First-principles data

When the recoil ejection of Ni from the surface of clean NiAl(110) surface (kick along the outward normal to the Ni atom, which has 4 Ni-Ni and 6 Ni-Al bonds to the surface and lies 0.17 Å below the highest atom, 0.92 nm² cell at 0 K, one trajectory after a recoil of 6.227 eV) is calculated with r2SCAN molecular dynamics, the magnetic moment within the Ni's atomic spheres (at 129.4 fs) is 1.58 μB and the magnetic moment within the Ni's atomic spheres (at 180.05 fs) is 1.58 μB.